{"formula": "ScCr2VO6", "sg": "R3", "case": "at 600 K", "xc": "r2SCAN+U", "phonon frequency at which cumulative κ_lat reaches 50% of the total [1/cm]": 102, "phonon frequency at which cumulative κ_lat reaches 90% of the total [1/cm]": 262}